Computed values

PBEsol+SOC gives the (0001) surface of Pd3Ni (P63/mmc) (4.4 Å film) (remark: doubtful: it includes the strain energy of another functional's geometry) a surface formation energy of 1.7 J/m2.
HSE06 predicts that Mg4NiRhCo2Sb4 (I222) has a magnetic moment per atom of 0.3 μB/atom.
LDA predicts that ZnIr2Sn2 (P-3m1) has an electronic DOS in a window of about ±0.4 eV centered on the Fermi energy of 0.429 states/eV per atom.
PBEsol+D3(BJ) predicts that La8AuZn2 (C2/m) has a computed band-gap energy of 0.0 eV.
PBEsol predicts that TmC3O6H3 (R3m) has an electronic DOS in a window of about ±0.4 eV centered on the Fermi energy of 0.412 states/eV per atom, a spin polarization near the Fermi level of -91.09 % and a maximum spin magnetic moment on a single atom of 1.804 Bohr magnetons.
mBEEF predicts that a Se substitutional on N (Se_N) (next to 1 Al, 2 Ga and 1 Sc) in ScGa2AlN4 (Amm2) (1 in every 16 substituted) (remark: doubtful: it includes the strain energy of another functional's geometry) has a substitution energy E_sub of 3.3 eV.
PBEsol predicts that a neutral interstitial Li atom (Li_i) in RbAgPtF6 (P312) (27-atom simulation cell) has a maximum host-atom displacement of 2.681 Å.
r2SCAN+rVV10 predicts that the (10-10) surface of HfNi3Ge2 (P63/mmc) (3.5 Å film) (remark: doubtful: it includes the strain energy of another functional's geometry) has a surface formation energy of 2.0 J/m2.
PBEsol predicts that a Co substitutional on Pd (Co_Pd) (site 3 of 4) in Zr2Pd9Ag (P4/mmm) (1 in every 18 substituted) has an electronic DOS in a window of about ±0.4 eV centered on the Fermi energy of 0.642 states/eV per atom, a spin polarization near the Fermi level of -19.59 %, a total magnetic moment per cell of 1.765 Bohr magnetons and a maximum spin magnetic moment on a single atom of 1.373 Bohr magnetons.
SG4 predicts that the (010) face of Cu2SiS3 (Fdd2) (5.5 Å thin film) (remark: doubtful: it includes the strain energy of another functional's geometry) has a surface formation energy of 0.4 J/m2.
r2SCAN gives the (110) face of NiSbTe (P213) (8.9 Å thin film) an average nearest-neighbor distance of 2.506 Å, an extent of the slab's atomic coordinates along the surface normal of 8.351 Å and a minimum interatomic distance of 2.422 Å.
TM predicts that Te substituting for Se in Pd2Se3 (R-3c) (1 in 24) (remark: doubtful: it includes the strain energy of another functional's geometry) has a substitution energy E_sub of 0.0 eV.
r2SCAN predicts that the (100) face of Ca3HfZr2N6 (C2/m) (7.0 Å thin film) has a valence band maximum below the vacuum level of 3.3 eV.
HSE06 gives a Se substitutional on O (Se_O) (next to 3 Cd and 1 Zn) in ordered Cd0.5Zn0.5O (R3m) (1 in every 16 substituted) a computed maximum gap around the Fermi energy of 0.527 eV and a computed energy of the lowest unoccupied state relative to the highest occupied state of 0.527 eV.
HSE06 gives the (001) face of CoCu2 (P2/m) (18.5 Å thin film) a computed band-gap energy of 0.0 eV.
HSE06 predicts that Li6NCl3 (P-3m1) has a computed maximum gap around the Fermi energy of 3.202 eV and a computed energy of the lowest unoccupied state relative to the highest occupied state of 3.202 eV.